Relaxed structures from a DFT study of the gas-phase protolysis ZnCl2 + CH3CH(CH3)OH → Zn(CH3CH(CH3)O)Cl + HCl

They can include metastable forms and fragments. Learned potentials proposed many of the starting structures.

The reactants' complex (3 C, 2 Cl, 8 H, 1 O and 1 Zn atoms, singlet), relaxed in ωB97X-D3(BJ):
15
pbc="F F F"
Zn 1.078 -1.767 1.745
Cl -0.32 -1.165 3.237
Cl 2.905 -2.646 1.071
C -1.128 0.238 -1.516
H -1.835 1.081 -1.561
H -0.354 0.408 -2.283
H -1.672 -0.686 -1.76
C -0.509 0.151 -0.131
H -1.285 -0.045 0.623
C 0.292 1.38 0.265
H 0.702 1.268 1.28
H -0.353 2.272 0.259
H 1.121 1.555 -0.44
O 0.333 -1.036 -0.057
H 1.026 -1.007 -0.733
